DFT results

C10H8I2N2Ni [C2/c], on the lattice of C10H8I2N2Pt
functional: TASK
remark: doubtful
orientationally averaged effective hole mass (harmonic average): 7.318 mₑ

KAgGe$_{2}$H$_{6}$ [Pm]
functional: r2SCAN+rVV10
mean atomic volume: 16.4 A^3/atom

ordered TiNiSi$_{0.5}$Ge$_{0.5}$ [P2$_{1}$/m]
functional: GGA-PBEsol
remark: doubtful: the average over energy may be far from the value at the Fermi level itself, and can even change the other way
electronic DOS in a window of about ±0.4 eV centered on the Fermi energy: 0.534 states/eV per atom

C$_{2}$N$_{2}$ [Pbca], at 1 GPa
functional: HSE06+D3
effective mass of electrons: 1.95 mₑ